r²SCAN+D3(BJ) gives LiRhS2 [P-3m1] (+1.5% shear strain between [0001] and [1-100]) a calculated band gap Eg of 1.03 eV. DD-PBE0 gives orthorhombic GaZnScO4 [Imma, orthorhombic] a calculated band gap Eg of 5.17 eV. PBEsol+D3 gives cubic K3TeO4Cl [P-43m, cubic] a calculated band gap Eg of 3.33 eV. PBEsol+SOC gives TaTiSi [Fmmm] a calculated band gap Eg of 0.00 eV. DFT-PBEsol predicts that tetragonal CdAu3Y4 [P4/mmm, tetragonal] (constrained to the Y4Au3Zn lattice) has a calculated band gap Eg of 0.00 eV. DFT-HSE06 gives PbAs2O6 [P-31m] (on the lattice of CdAs2O6) a calculated band gap Eg of 3.01 eV. DD-RSH-CAM predicts that MoN2 [P-6m2] (at 4 GPa) has a calculated band gap Eg of 1.21 eV. DFT-PBEsol predicts that In7P2As2Sb3 [R3m] has a calculated band gap Eg of 0.00 eV. DFT-HSE06 predicts that tetragonal ZnLiZrSc [P4mm, tetragonal] has a calculated band gap Eg of 0.00 eV. DFT-HSE06 gives SnGeO4 [I41md] a calculated band gap Eg of 3.06 eV. Experiment gives Zn2SiO4 (willemite, R-3) a band gap of 5.4 eV. r²SCAN+D3(BJ)-ATM gives spinel Zn2SiO4 a calculated band gap Eg of 3.39 eV. PBEsol+DMFT gives monoclinic VS [Cm, monoclinic] a calculated band gap Eg of 0.00 eV.